Sn3SiGe4 (Amm2), neutral Ge vacancy defect (v_{Ge}) (site 3 of 3), 32-atom supercell by HSE06 -> density of states within about 0.4 eV of the Fermi energy 0.162 states/eV per atom
yttrium rhodium boride YRh3B2 (P6/mmm) by HSE12s -> density of states within about 0.4 eV of the Fermi energy 0.316 states/eV per atom
Hf2ZrRh intermetallic (P4/mmm) by r²SCAN -> density of states within about 0.4 eV of the Fermi energy 0.937 states/eV per atom
AuAl intermetallic (P-6m2) by WC -> density of states within about 0.4 eV of the Fermi energy 0.294 states/eV per atom
niobium selenide NbSe5, I dopant on a Se site (I_{Se}) (next to 1 Nb and 2 Se) in a sheet, 1-in-30 replacement by WC -> density of states within about 0.4 eV of the Fermi energy 0.237 states/eV per atom
Mo2Ga2C (P63/mmc), Al substituting for Mo, 1 in 16 by WC -> density of states within about 0.4 eV of the Fermi energy 0.416 states/eV per atom
LaAu3In4 (P4/mmm), Cd substituting for Au (5-fold site), 1 in 12 by HSEsol -> density of states within about 0.4 eV of the Fermi energy 0.343 states/eV per atom
ScNi4Cu intermetallic (F-43m) by LDA -> density of states within about 0.4 eV of the Fermi energy 0.983 states/eV per atom
Nb2Mo2S5Se3 (P1), Sb dopant on a Se site (Sb_{Se}) (site 1 of 3), 1-in-6 replacement by r2SCAN+D3(BJ) -> density of states within about 0.4 eV of the Fermi energy 0.524 states/eV per atom
barium magnesium aluminum germanide Ba2Mg3AlGe4 (P-4m2), As dopant on a Ge site (As_{Ge}) (site 1 of 3), dopant: As, 12.5% by HSE06 -> density of states within about 0.4 eV of the Fermi energy 0.160 states/eV per atom
La4Ni3O8 (La-438) (I4/mmm), Te dopant on a Ni site (Te_{Ni}) (site 2 of 2), 1-in-6 replacement by HSE06 -> density of states within about 0.4 eV of the Fermi energy 0.053 states/eV per atom, spin polarisation near the Fermi level 65.20 %, M_tot per cell 4 Bohr magnetons, largest single-site spin moment (m_max) 0.888 Bohr magnetons
Zr6CuGa2 intermetallic (P31m), Sn dopant on a Ga site (Sn_{Ga}), 1-in-12 replacement by HSE06 (remark: doubtful: the cells may differ in a second way, such as a distortion that only some of them made, so their differences needn't come from the stated change) -> density of states within about 0.4 eV of the Fermi energy 0.751 states/eV per atom
MgCdCu3Ga intermetallic (P63mc) by mBEEF -> density of states within about 0.4 eV of the Fermi energy 0.189 states/eV per atom
TaV2Ni intermetallic (Ama2) by r²SCAN -> density of states within about 0.4 eV of the Fermi energy 1.214 states/eV per atom, energy of mixing ΔE_mix (reference states: Ta3Ni and V3Ni, both in space group Pm-3n) 32.43 meV atom⁻¹
CuAl2-type Ta2Ni, Ge dopant on a Ni site (Ge_{Ni}), dopant: Ge, 25% by HSE06 -> density of states within about 0.4 eV of the Fermi energy 0.576 states/eV per atom
Ta12Ag2Ir13 (C2), far pair by HSE06 -> density of states within about 0.4 eV of the Fermi energy 0.387 states/eV per atom
CsCl-type rhodium aluminide, Li dopant on an Al site (Li_{Al}), 1-in-16 replacement by HSE06 -> density of states within about 0.4 eV of the Fermi energy 0.122 states/eV per atom
Mn8CoNi3Al4 intermetallic (P-43m) by GGA-PBEsol (remark: doubtful) -> density of states within about 0.4 eV of the Fermi energy 0.839 states/eV per atom, spin polarisation near the Fermi level -2.18 %, largest single-site spin moment (m_max) 2.599 Bohr magnetons
C15 TaV2 (Fd-3m), Mn dopant on a Ta site (Mn_{Ta}), 1-in-8 replacement by optPBE-vdW -> density of states within about 0.4 eV of the Fermi energy 1.262 states/eV per atom, M_tot per cell 0.076 Bohr magnetons, largest single-site spin moment (m_max) 1.856 Bohr magnetons
Pb3Sn2HgTe6 (P-1) by r²SCAN -> density of states within about 0.4 eV of the Fermi energy 0.272 states/eV per atom
LaAg2Sn intermetallic (P63/mmc) by r²SCAN -> density of states within about 0.4 eV of the Fermi energy 0.580 states/eV per atom
TaTiW4Re8 (Amm2) by r²SCAN -> density of states within about 0.4 eV of the Fermi energy 0.715 states/eV per atom, energy of mixing ΔE_mix (reference states: TiW2Re4 and TaW2Re4, both in space group I4mm) -4.285 meV atom⁻¹
half-Heusler YbPtSb by HSE12 -> density of states within about 0.4 eV of the Fermi energy 0.707 states/eV per atom
hafnium zirconium vanadium antimonide HfZr5VSb2 (Amm2) by LDA -> density of states within about 0.4 eV of the Fermi energy 0.855 states/eV per atom
LiW15 intermetallic (R-3m), far configuration by r²SCAN -> density of states within about 0.4 eV of the Fermi energy 0.442 states/eV per atom
Ru2Co4Cu (P3m1), Ag substituting for Ru (site 2 of 4), 8.33% Ag by GGA-PBEsol -> density of states within about 0.4 eV of the Fermi energy 1.059 states/eV per atom, spin polarisation near the Fermi level -25.99 %, M_tot per cell 35.67 Bohr magnetons, largest single-site spin moment (m_max) 1.682 Bohr magnetons
Au5SiSb (P4/mmm), In substituting for Au (12-fold site), 1 in 20 by HSE06 -> density of states within about 0.4 eV of the Fermi energy 0.228 states/eV per atom
Y5Sn3 (P63/mcm), Lu substituting for Y (15-fold site), 1 in 20 by HSE06 -> density of states within about 0.4 eV of the Fermi energy 0.456 states/eV per atom
rock-salt indium monoarsenide (Fm-3m), Ag dopant on an In site (Ag_{In}), 1-in-16 replacement by GGA-PBEsol -> density of states within about 0.4 eV of the Fermi energy 0.525 states/eV per atom
scandium iridium boride ScIr3B2 (P6/mmm) by r²SCAN (remark: doubtful: the cell's symmetry or starting geometry may have kept it from a lower structure) -> density of states within about 0.4 eV of the Fermi energy 0.361 states/eV per atom
lithium uranium nitride Li2UN2 (P-3m1), neutral Li vacancy defect (v_{Li}), 30-atom supercell by GGA-PBEsol -> density of states within about 0.4 eV of the Fermi energy 0.881 states/eV per atom, spin polarisation near the Fermi level 59.39 %, M_tot per cell 10.7 Bohr magnetons, largest single-site spin moment (m_max) 1.326 Bohr magnetons
PdPt9Al6 intermetallic (Cm), two dopants in close proximity by HSE06 -> density of states within about 0.4 eV of the Fermi energy 0.234 states/eV per atom